DFT results

## amorphous InGaZnO₄ quenched at 3 K/ps, O atom (bonded to 1 In, 2 Ga and 1 Zn at 1.92 to 2.25 Å), quenched, defect-free, sample ID 8
r2SCAN with semicore states results
remark: such values missed their lab check; a learned potential made the glass
NQCC C_Q for ¹⁷O: -1.74 MHz